Simulation summary

Q: What does PBEsol on r2SCAN+rVV10 geometries give for a wurtzite-phase Al0.86B0.14N (0001) layer between two grounded Si-terminated CoSi2 (111) contacts (8 cation planes, ordered alloy with zigzag chains of the minority cation, fluorite-type CoSi2 strained to the film, abrupt single-domain model) (remark: the same calculation in r2SCAN+rVV10 missed its lab check; the electrode is strained by up to 7.1%; an electrode reconstructed; includes any change in the interface's bonding)?
A: The change in the electron barrier on polarization switching (pointing away from the electrode minus toward it) is -0.24 eV.

Q: What does r2SCAN+rVV10 give for a wurtzite Al0.67Sc0.33N(0001) film sandwiched between two W(110) electrodes under short-circuit boundary conditions (8 cation planes thick, ordered alloy with zigzag chains of the rarer cation, bcc W strained to fit the film, abrupt single-domain model, with 1/3 N added for each outermost cation at its top interface, at the top electrode) (remark: this method missed its lab check; includes any change in the interface's bonding)?
A: The change in the electron barrier on polarization switching (pointing away from the electrode minus toward it) is -0.37 eV and the effective screening length is -0.015 Å.

Task: estimate the RPBE on r2SCAN+rVV10 geometries result for a metal-ferroelectric-metal stack of (111)-oriented Pca2_1 Hf0.5Zr0.5O2 and Ir(111) electrodes at zero bias (6 cation planes thick, ordered alloy, fcc Ir strained to fit the film, abrupt single-domain model, polarization counted from cubic fluorite, with 1/2 O removed and 1/2 N added for each outermost cation at its top interface, at the bottom electrode) (remark: the same calculation in r2SCAN+rVV10 missed its lab check; includes any change in the interface's bonding).
Answer: change in the electron barrier on polarization switching (pointing away from the electrode minus toward it) -0.18 eV

Task: estimate the LDA on r2SCAN+rVV10 geometries result for a shorted capacitor of polar (Pca21) Hf0.5Zr0.5O2 (001) between Ti-ended TiN(111) electrodes (8 cation planes thick, ordered alloy, rock-salt TiN strained to fit the film, abrupt single-domain model, polarization counted from cubic fluorite, with Zr in place of all the outermost cations at its top interface, at the bottom electrode) (remark: the same calculation in r2SCAN+rVV10 missed its lab check; a band edge may be pinned at the Fermi level; electrons in the film probably pin an interface's barrier; includes any change in the interface's bonding).
Answer: change in the electron barrier on polarization switching (pointing away from the electrode minus toward it) 0.38 eV

Q: What does LDA on r2SCAN+rVV10 geometries give for polar o-phase (Pca21) Hf0.5Zr0.5O2(001) with RuAl(110) top and bottom contacts shorted together (8 cation planes thick, ordered alloy, CsCl-type RuAl strained to fit the film, abrupt single-domain model, polarization counted from cubic fluorite, with 1 O added for each outermost cation at its top interface, at the bottom electrode) (remark: the same calculation in r2SCAN+rVV10 missed its lab check; an electrode reconstructed; includes any change in the interface's bonding)?
A: The change in the electron barrier on polarization switching (pointing away from the electrode minus toward it) is -0.13 eV.

Task: estimate the LDA on r2SCAN+rVV10 geometries result for a metal-ferroelectric-metal stack of (111)-oriented Pca2_1 Hf0.5Zr0.5O2 and Pt(111) electrodes at zero bias (6 cation planes thick, ordered alloy, fcc Pt strained to fit the film, abrupt single-domain model, polarization counted from cubic fluorite, with 1/2 O added and 1/2 H added for each outermost cation at its top interface, at the top electrode) (remark: the same calculation in r2SCAN+rVV10 missed its lab check; an electrode reconstructed; includes any change in the interface's bonding).
Answer: change in the electron barrier on polarization switching (pointing away from the electrode minus toward it) 0.13 eV

Q: What does PBEsol with a finer k-mesh on r2SCAN+rVV10 geometries give for an orthorhombic (Pca2_1) ZrO2(111) ferroelectric capacitor with Ru(0001) electrodes at zero bias (6 cation planes thick, hcp Ru strained to fit the film, abrupt single-domain model, polarization counted from cubic fluorite, with 1/2 N added for each outermost cation at its top interface, at the top electrode) (remark: the same calculation in r2SCAN+rVV10 missed its lab check; includes any change in the interface's bonding)?
A: The change in the electron barrier on polarization switching (pointing away from the electrode minus toward it) is -0.13 eV.

Q: What does TASK on r2SCAN+rVV10 geometries give for an orthorhombic (Pca2_1) HfO2(111) ferroelectric capacitor with Ru(0001) electrodes at zero bias (8 cation layers, hexagonal close-packed Ru strained into lattice match with the film, sharp-interface monodomain model, P relative to Fm-3m fluorite) (remark: the same calculation in r2SCAN+rVV10 missed its lab check; includes any change in the interface's bonding)?
A: The change in the electron barrier on polarization switching (pointing away from the electrode minus toward it) is -0.27 eV.

Q: What does r2SCAN+rVV10 give for a wurtzite-phase Al0.67Sc0.33N (0001) layer between two grounded Ru (0001) contacts (8 cation planes thick, ordered alloy with zigzag chains of the rarer cation, hcp Ru strained to fit the film, abrupt single-domain model, with 1 N added for each outermost cation at its top interface, at the bottom electrode) (remark: this method missed its lab check; includes any change in the interface's bonding)?
A: The change in the electron barrier on polarization switching (pointing away from the electrode minus toward it) is -0.04 eV and the effective screening length is -0.002 Å.

Task: estimate the TASK on r2SCAN+rVV10 geometries result for a wurtzite Al0.67Sc0.33N(0001) film sandwiched between two Mo(110) electrodes under short-circuit boundary conditions (8 cation planes thick, ordered alloy with zigzag chains of the rarer cation, bcc Mo strained to fit the film, abrupt single-domain model, with 1 N removed and 1 O added for each outermost cation at its top interface, at the top electrode) (remark: the same calculation in r2SCAN+rVV10 missed its lab check; includes any change in the interface's bonding).
Answer: change in the electron barrier on polarization switching (pointing away from the electrode minus toward it) 0.08 eV

Task: estimate the RPBE on r2SCAN+rVV10 geometries result for an orthorhombic (Pca2_1) Hf0.5Zr0.5O2(001) ferroelectric capacitor with Mo(110) electrodes at zero bias (8 cation planes thick, ordered alloy, bcc Mo strained to fit the film, abrupt single-domain model, polarization counted from cubic fluorite, with Mo in place of all the outermost cations and 1 O added for each outermost cation at its top interface, at the bottom electrode) (remark: the same calculation in r2SCAN+rVV10 missed its lab check; sensitive to spin; includes any change in the interface's bonding).
Answer: change in the electron barrier on polarization switching (pointing away from the electrode minus toward it) 0.22 eV

Q: What does RPBE on r2SCAN+rVV10 geometries give for a shorted capacitor of polar (Pca21) Hf0.5Zr0.5O2 (001) between W(110) electrodes (8 cation planes thick, ordered alloy, bcc W strained to fit the film, abrupt single-domain model, polarization counted from cubic fluorite, with Al in place of all the outermost cations and 1/2 O removed for each outermost cation at its top interface, at the bottom electrode) (remark: the same calculation in r2SCAN+rVV10 missed its lab check; includes any change in the interface's bonding)?
A: The change in the electron barrier on polarization switching (pointing away from the electrode minus toward it) is -0.50 eV.

Q: What does r2SCAN+rVV10 give for a shorted capacitor of wurtzite Ga0.67Sc0.33N (0001) between Si-ended CoSi2(111) electrodes (8 cation planes thick, ordered alloy with zigzag chains of the rarer cation, fluorite-type CoSi2 strained to fit the film, abrupt single-domain model) (remark: this method missed its lab check; includes any change in the interface's bonding)?
A: The change in the electron barrier on polarization switching (pointing away from the electrode minus toward it) is -0.66 eV and the effective screening length is -0.025 Å.

Q: What does r2SCAN+rVV10 give for a shorted capacitor of tetragonal (P4mm) PbZr0.5Ti0.5O3 (001) between O-ended IrO2(101) electrodes (11 cation planes thick, ending in PbO, ordered alloy, rutile IrO2 strained to fit the film, single domain) (remark: this method missed its lab check; the electrode is strained by up to 5.9%; an interface reacted; includes any change in the interface's bonding)?
A: The change in the electron barrier on polarization switching (pointing away from the electrode minus toward it) is 0.47 eV and the effective screening length is 0.026 Å.

Q: What does spin-polarized r2SCAN+rVV10 on geometries relaxed without spin give for a P4mm PbTiO3(001) ferroelectric capacitor with RuO2-terminated SrRuO3(001) top and bottom electrodes in short circuit (17 cation planes thick, ending in PbO, cubic perovskite SrRuO3 strained to fit the film, abrupt single-domain model, with Ca in place of all the outermost cations at its top interface, at the bottom electrode) (remark: the same calculation in r2SCAN+rVV10 missed its lab check; sensitive to spin; a band edge is near the Fermi level in r2SCAN+rVV10, so carriers may spill into the film; includes any change in the interface's bonding)?
A: The change in the electron barrier on polarization switching (pointing away from the electrode minus toward it) is 1.08 eV.

Task: estimate the RPBE on r2SCAN+rVV10 geometries result for FE PbZr0.5Ti0.5O3 (tetragonal, P4mm, (001) orientation) contacted on both sides by TiN(001) electrodes shorted together (17 cation planes thick, ending in PbO, ordered alloy, rock-salt TiN strained to fit the film, abrupt single-domain model) (remark: the same calculation in r2SCAN+rVV10 missed its lab check; the electrode is strained by up to 5.5%; sensitive to spin; a band edge is near the Fermi level in r2SCAN+rVV10, so carriers may spill into the film; electrons in the film probably pin an interface's barrier; includes any change in the interface's bonding).
Answer: change in the electron barrier on polarization switching (pointing away from the electrode minus toward it) -0.43 eV

Task: estimate the RPBE on r2SCAN+rVV10 geometries result for an orthorhombic (Pca2_1) HfO2(001) ferroelectric capacitor with Mo(110) electrodes at zero bias (8 cation planes thick, bcc Mo strained to fit the film, abrupt single-domain model, polarization counted from cubic fluorite, with 1/2 O added and 1/2 H added for each outermost cation at its top interface, at the top electrode) (remark: the same calculation in r2SCAN+rVV10 missed its lab check; includes any change in the interface's bonding).
Answer: change in the electron barrier on polarization switching (pointing away from the electrode minus toward it) 0.18 eV

Q: What does RPBE on r2SCAN+rVV10 geometries give for an orthorhombic (Pca2_1) HfO2(001) ferroelectric capacitor with W(110) electrodes at zero bias (8 cation planes thick, bcc W strained to fit the film, abrupt single-domain model, polarization counted from cubic fluorite, with 1/2 H added for each outermost cation at its top interface, at the top electrode) (remark: the same calculation in r2SCAN+rVV10 missed its lab check; includes any change in the interface's bonding)?
A: The change in the electron barrier on polarization switching (pointing away from the electrode minus toward it) is -0.17 eV.